Si dangling bond back-bonded to two Si and one O near the HfSiO<sub>4</sub>/Si(001) interface, 0.7 Å into the Si from interface 1, the upper (001) face of Si against HfSiO4, total charge 0, reaction: Si• + HCl → Si-Cl + H; LC-ωPBE (remark: one path at one site in one model; not checked against measurements); reaction energy ΔE<sub>r</sub> with non-interacting reactants and non-interacting products: 0.50 eV